Calculated properties

hexagonal ZnPdY in P6̄2m, (101̄0) surface, film 18.7 angstroms in thickness; WC; near-Fermi-level density of states (DOS, window half-width ≈ 0.2 eV) 0.711 states/eV per atom
orthorhombic WTaSe₃Te in Imm2; DFT (LDA); near-Fermi-level density of states (DOS, window half-width ≈ 0.4 eV) 0.465 states/eV per atom
monoclinic Fe₄MoNb₃Ti₄ in P2/m; DFT (r2SCAN); near-Fermi-level density of states (DOS, window half-width ≈ 0.4 eV) 0.875 states/eV per atom
cubic AlCr₄Te₈ in F4̄3m, (001) surface, film 16.6 angstroms in thickness; DFT (PBEsol); calculated E_g 0.00 eV